Calculated properties

1. non-crystalline In-Zn oxide of metal composition In:Zn = 1:1, O atom (bonded to 1 In and 3 Zn; 2.77 Å from the defect) at an O vacancy (charge +2; the missing O was bonded to 1 In and 2 Zn; nearest metals Zn at 2.1 Å, Zn at 2.1 Å, In at 2.5 Å, In at 3.4 Å and Zn at 3.5 Å): r2SCAN (remark: not checked against measurements; a learned potential made the glass; without the cell's charged background, about 0.2 eV higher per unit of positive charge; with the core hole its sign may differ) initial-state O 1s binding-energy shift (relative to its element's mean in the defect-free film) 0.13 eV, initial-state O 1s binding-energy shift (relative to the same atom without the defect) 0.15 eV
2. o-hafnium oxide (Pca2$_{1}$, #29), Sr-Ta pair (SrHf–TaHf), charge -2, spin 1/2, about C1 symmetry, nucleus: Hf with 7 O at 2.04 to 2.24 Å, 3.44 Å from the atom with the most spin: DD-PBE0 on HSE06 geometries (remark: hardly checked against measurements for such a metal; the electron may be partly the host's own; the isotropic part lacks core polarization) isotropic ¹⁷⁷Hf hyperfine coupling a 16.0 MHz, axial ¹⁷⁷Hf hyperfine coupling b (A∥ = a + 2b) -0.31 MHz
3. cadmium selenide (P6$_{3}$mc, #186), Ag_Cd at the (0001) I2 stacking fault, charge state -1: r2SCAN (VASP) Bader charge of Ag (on the site nearest the fault plane) 0.3 e, shortest Ag-Se distance (on the site nearest the fault plane) 2.642 Å, displacement of Ag off its site (on the site nearest the fault plane) 0.02 Å, Bader charge of Ag (far from the fault) 0.3 e, shortest Ag-Se distance (far from the fault) 2.644 Å, displacement of Ag off its site (far from the fault) 0.03 Å
4. Sn atom inserted into amorphous In$_{2}$O$_{3}$, q = +4, E$_{F}$ = E$_{g}$/2 above the VBM, average of the lowest-energy sites of all cells: HSE06 on r2SCAN geometries (remark: not checked against measurements; a learned potential made the glass) solution energy (against a free Sn atom) -8.17 eV